{"compound": "Ca₂Si", "space_group": "P6̄2m", "method": "DFT-HSE06", "computed minimum vertical gap between the valence and conduction bands [eV]": 0.38, "experiment": "Ca2Si (Pnma): band gap 0.9 eV (298 K, from conductivity slope or optical absorption edge, not stated which)"}
{"compound": "LiCaAs", "space_group": "P-62m", "method": "DFT-r2SCAN", "formation energy [eV atom⁻¹]": -1.23}
{"compound": "Ba₃V₂O₇", "space_group": "P2₁/m", "method": "DFT-r2SCAN", "volume per atom [Å3/atom]": 14.7}
{"compound": "SrMoC", "space_group": "Cmm2", "method": "DFT-r2SCAN", "theoretical density [g/cc]": 4.28, "energy relative to competing phases [meV per atom]": 116, "atomization energy per atom [eV atom⁻¹]": 5.01, "density of states at the Fermi level [per eV per atom]": 0.27}
{"compound": "CsAsO₃", "space_group": "Pbcm", "method": "DFT-r2SCAN", "shear modulus G [GPa]": 14, "Young's modulus (Y) [GPa]": 34}
{"compound": "La₄CuP₄O", "space_group": "Cm", "method": "r2SCAN+rVV10", "formation energy [eV atom⁻¹]": -1.86}
{"compound": "WMoS8", "space_group": "P1", "method": "r2SCAN+rVV10", "formation energy [eV atom⁻¹]": -0.55}
{"compound": "Cu₃Zn₃In", "space_group": "R3̄m", "method": "DFT-r2SCAN", "volume per atom [Å3/atom]": 14.9}
{"compound": "Mg₉CoPd₂Au₆", "space_group": "P3̄1m", "method": "DFT-r2SCAN", "theoretical density [g/cc]": 9.18, "energy relative to competing phases [meV per atom]": 39, "atomization energy per atom [eV atom⁻¹]": 3.27, "density of states at the Fermi level [per eV per atom]": 0.27}
{"compound": "Zn₃NiS₅", "space_group": "Pmn2₁", "method": "r2SCAN+rVV10", "volume per atom [Å3/atom]": 18.1}
{"compound": "MnCuAl₂", "space_group": "P4/mmm", "method": "DFT-r2SCAN", "remark": "the magnetic order is undecided", "maximum local moment m_max [μB]": 3.08, "spontaneous magnetization [T]": 0.64, "absolute DOS spin polarization at E_F [%]": 21}
{"compound": "Ca₃N₂", "space_group": "Pn3̄m", "method": "r2SCANh", "formation energy [eV atom⁻¹]": -0.50, "experiment": "Ca3N2 (Ia-3): formation enthalpy -431 kJ/mol (298 K)"}